Computed values

We ran rev-vdW-DF2 on Sc3Cu4Si2 (space group P-62m) and found that its density of states within about 0.4 eV of the Fermi level is 0.541 states/eV per atom.

We ran HSE on Rh4Cu (10-11) (space group R-3m) (slab thickness = 6.9 Å) and found that its theoretical band gap is 0.00 eV.

We ran HSE12 on Y4Zn3Al (space group R-3m) and found that its density of states within about 0.4 eV of the Fermi level is 0.517 states/eV per atom.

When Cs2GeBr6 (110) (space group Fm-3m) (slab thickness = 3.8 Å) is calculated with r²SCAN, the surface energy is 0.13 J/m2.

We ran PET-MAD-S 1.6 (machine-learned potential) on a neutral W monovacancy (V_W) (site 3 of 4) in W7MoN8 (space group P2) (32-atom supercell, elemental reference states) and found that its formation energy is -2.61 eV.

When As replacing S (As_S) in AgHgSBr (space group Pmma) (1 of 8 replaced) is calculated with GGA-PBEsol, the substitution energy is 1.20 eV.

We ran HSE on CaRhAsF (space group P4/nmm) and found that its density of states within about 0.2 eV of the Fermi level is 0.344 states/eV per atom.

When Zn replacing Ge (Zn_Ge) in Ca3Ru4Ge4 (space group I-43m) (1 of 12 replaced) is calculated with GGA-PBEsol, the substitution energy is 1.65 eV.